Calculated properties

[DFT (PBEsol)] LaNiZn(10-10) slab [P-62m], film thickness 6.2 Å: density of states within about 0.2 eV of the Fermi level = 0.901 states/eV per atom
[PBE+D3(BJ)] 1T-titanium diselenide, freestanding sheet, 2 monolayers: density of states within about 0.2 eV of the Fermi level = 0.287 states/eV per atom
[AM05] VPtNi(001) slab [C2/c], film thickness 6.4 Å: density of states within about 0.2 eV of the Fermi level = 0.923 states/eV per atom
[optB88-vdW] ordered TaW1.5Mo0.5(010) slab [Cmm2], film thickness 9.1 Å: density of states within about 0.2 eV of the Fermi level = 0.732 states/eV per atom
[DFT (PBE)] L12 Ag3Au [Pm-3m], (111) surface, 9.6 Å film (remark: doubtful): density of states within about 0.2 eV of the Fermi level = 0.235 states/eV per atom
[vdW-DF2] ZrV2N3 [P-3m1]: density of states within about 0.2 eV of the Fermi level = 0.765 states/eV per atom
[DFT-LDA] InAl6, (100) thin film, t_film ≈ 14 Å, surface ∥ parent {221}_cubic, outermost Al → Ga: density of states within about 0.2 eV of the Fermi level = 0.422 states/eV per atom
[DFT (PBE)] BaAl4(100) slab [I4/mmm], film thickness 9.1 Å (remark: doubtful): density of states within about 0.2 eV of the Fermi level = 0.509 states/eV per atom
[DFT (PBE)] Ni2CuSn [Ama2]: density of states within about 0.2 eV of the Fermi level = 0.643 states/eV per atom
[r2SCAN meta-GGA] scandium diboride (ScB2), (11-20) thin film, thickness of about 11 Å, with substitution of the outermost Sc by Hf: density of states within about 0.2 eV of the Fermi level = 0.393 states/eV per atom
[DFT (PBE)] NbMo2CN2 [P3m1], (11-20) surface, 5.8 Å film: density of states within about 0.2 eV of the Fermi level = 0.618 states/eV per atom
[DFT (PBEsol)] In3AsSb2 [P-3m1], (10-10) surface, 14.2 Å film (remark: doubtful): density of states within about 0.2 eV of the Fermi level = 0.493 states/eV per atom
[PW91] PtNiSi [I-4m2]: density of states within about 0.2 eV of the Fermi level = 0.498 states/eV per atom, mean Fermi velocity = 5.782 10⁵ m/s
[WC] Mg2Zn [C2/c]: density of states within about 0.2 eV of the Fermi level = 0.312 states/eV per atom
[DFT (PBE)] WSiC2(11-20) slab [P6_3mc], film thickness 6.2 Å: density of states within about 0.2 eV of the Fermi level = 0.385 states/eV per atom
[DFT (PBE)] rhombohedral nickel subsulfide: density of states within about 0.2 eV of the Fermi level = 0.423 states/eV per atom